First-principles data

Within DFT-PBEsol, Be substituting for Co in MnCo2Al (Fm-3m) (1 in 16) is found to have a density of states within about 0.4 eV of the Fermi energy of 0.638 states/eV per atom, a spin polarisation near the Fermi level of 64.86 %, a total spin moment per cell of 31.02 μ_B and a largest atomic spin magnetic moment of 2.591 μ_B.
Within WC, Ti4HfN4 (I4/m) is found to have a density of states within about 0.4 eV of the Fermi energy of 0.460 states/eV per atom.